Zr2Ta in P6/mmm | r2SCAN | DOS within ~0.2 eV of EF 1.178 states/eV per atom | average vF 3.454 10⁵ m/s
Ga2ZnCuLa in I-4m2 | r2SCAN | DOS within ~0.2 eV of EF 0.372 states/eV per atom | free-carrier plasma energy averaged over all directions 5.532 eV | Drude plasma frequency for light polarized in the basal plane 5.295 eV | ωp ∥ c 5.977 eV | orientation-averaged ρλ product 13.16 10⁻¹⁶ Ω m² | in-plane ρ0 × λ (⊥ c) 14.22 10⁻¹⁶ Ω m²
AlB3As4 in R3m, P = 10 GPa | PBEsol | DOS within ~0.2 eV of EF 0.132 states/eV per atom
Al4MgSr in P6/mmm, fixed SrMgGa4 cell | r2SCAN+SOC | DOS within ~0.2 eV of EF 0.433 states/eV per atom
Ir3Mg in Cmmm | HSE12 | DOS within ~0.2 eV of EF 0.462 states/eV per atom | average vF 7.113 10⁵ m/s
GaPt2CaSr in Imm2 | PBEsol | DOS within ~0.2 eV of EF 0.403 states/eV per atom
In2PdSc in P4/mmm | r2SCAN (remark: doubtful) | DOS within ~0.2 eV of EF 0.651 states/eV per atom
ZnLaAsN in R3m | PBEsol | DOS within ~0.2 eV of EF 0.844 states/eV per atom | average vF 2.615 10⁵ m/s | polycrystalline shear modulus in the Voigt-Reuss-Hill approximation 22.63 GPa | Young's modulus E in the Hill approximation 61.99 GPa | c11 117.0 GPa | c12 90.55 GPa
TiTaW2Mo4 in R-3m | r2SCAN+rVV10 | DOS within ~0.2 eV of EF 0.575 states/eV per atom
NiRuHfSi2 in I-4m2 | r2SCAN+rVV10 | DOS within ~0.2 eV of EF 0.414 states/eV per atom
CaAuAg in Imma, on the lattice of CaRhAg | r2SCAN | DOS within ~0.2 eV of EF 0.536 states/eV per atom | free-carrier plasma energy averaged over all directions 5.278 eV | orientation-averaged ρλ product 11.66 10⁻¹⁶ Ω m²
AlCo3Mn2 in Cmmm, (100)-plane biaxial strain: +2.25% | HSEsol | DOS within ~0.2 eV of EF 0.404 states/eV per atom | near-EF spin polarization -26.31 % | maximum spin magnetic moment on a single atom 3.764 μ_B | ΔE vs. the undeformed cell 6.417 meV/atom | mean in-plane stress σ∥ (positive = tensile) 3.195 GPa
RuNb3 in Fm-3m | SOGGA | DOS within ~0.2 eV of EF 0.554 states/eV per atom | average vF 5.399 10⁵ m/s | free-carrier plasma energy averaged over all directions 5.950 eV | orientation-averaged ρλ product 9.677 10⁻¹⁶ Ω m²
IrRh3 in Pm-3m, uniaxially strained by +1.5% along [001] | r2SCAN | DOS within ~0.2 eV of EF 1.234 states/eV per atom | average vF 5.230 10⁵ m/s | ΔE vs. the undeformed cell 3.482 meV/atom | uniaxial stress (tension positive) 5.367 GPa
Pd2Ta in Immm | PBEsol | DOS within ~0.2 eV of EF 0.584 states/eV per atom | average vF 5.297 10⁵ m/s | free-carrier plasma energy averaged over all directions 5.627 eV | orientation-averaged ρλ product 9.116 10⁻¹⁶ Ω m²
Hf2InC in R3m | PBEsol | DOS within ~0.2 eV of EF 0.246 states/eV per atom | average vF 6.191 10⁵ m/s | free-carrier plasma energy averaged over all directions 3.910 eV | Drude plasma frequency for light polarized in the basal plane 4.672 eV | ωp ∥ c 1.488 eV | orientation-averaged ρλ product 22.14 10⁻¹⁶ Ω m²